First-principles data

r²SCAN gives the (130) surface of Ga2S3 in Imm2 a specific surface energy of 0.48 J/m^2.